{"formula": "CoAl(110) slab with one Sc atom substituted at the Al site 4.1 Å below its Al/Co-terminated surface", "xc": "rev-vdW-DF2", "remark": "this method missed its lab check on pure metals", "E_f(Sc_Al) with respect to solid Sc and Al [eV]": 0.62}
{"formula": "Ta-site V in amorphous Ta40W35Si25", "case": "mean over sites", "xc": "r²SCAN", "remark": "not checked against measurements; a learned potential made the glass; only 2 sites gave a value", "E_sub with μ_V and μ_Ta set to the bulk elements [eV]": 0.01}
{"formula": "Pd-doped Nb(110) (one substitutional dopant, site 4.6 Å below the surface)", "xc": "RPBE on rescaled rev-vdW-DF2 geometries", "remark": "the same calculation in rev-vdW-DF2 missed its lab check on pure metals", "E_f(Pd_Nb) with respect to solid Pd and Nb [eV]": -0.82}
{"formula": "Pd on Ti's site in amorphous Ti47N33O20", "case": "mean over sites", "xc": "RPBE on r²SCAN geometries", "remark": "not checked against measurements; a learned potential made the glass", "E_sub with μ_Pd and μ_Ti set to the bulk elements [eV]": 3.13}
{"formula": "single H impurity on a lattice site in the uppermost plane of the stepped (211) surface of Rh", "case": "H sits at the side of the vacancy, whose formation is included", "xc": "rev-vdW-DF2", "remark": "this method missed its lab check on pure metals", "replacement energy of Rh by H, with ½ H2(g) as the H source and solid Rh as the Rh reservoir [eV]": -0.21, "energy change on moving the impurity to this site from an equivalent site 4.5 Å below the surface [eV]": -2.05}
{"formula": "Re_Ti substitutional defect in amorphous Ti38B25N37", "case": "mean over sites", "xc": "PBEsol on r²SCAN geometries", "remark": "not checked against measurements; a learned potential made the glass", "E_sub with μ_Re and μ_Ti set to the bulk elements [eV]": 2.85}
{"formula": "Sb in place of one Ti atom 1.0 Å below the Si-terminated C49-TiSi2(021) surface", "case": "axes a < c < b, Sb relaxes off the site", "xc": "BEEF-vdW on rescaled rev-vdW-DF2 geometries", "remark": "the same calculation in rev-vdW-DF2 missed its lab check on pure metals; the real surface would probably be partly covered by its own adatoms; metastable, as the impurity lies lower away from the site", "energy change on replacing one titanium atom with antimony drawn from gaseous SbH3 less 3/2 H2, the removed atom going to solid titanium [eV]": 0.97}
{"formula": "CoSi2(110) slab with one Nb atom substituted at the Co site 1.9 Å below its Co/Si-terminated surface", "case": "Nb relaxes off the site", "xc": "RPBE on rescaled rev-vdW-DF2 geometries", "remark": "the same calculation in rev-vdW-DF2 missed its lab check on pure metals", "Nb-for-Co substitutional energy E_subst (reference states: pure solid Nb, pure ferromagnetic solid Co) [eV]": 1.51}